Simulation summary

Cd2TeS (space group P-4m2) by r²SCAN (remark: doubtful: it includes the strain energy of another functional's geometry) -> energy of mixing from CdTe and CdS in the F-43m structure 39.04 meV/atom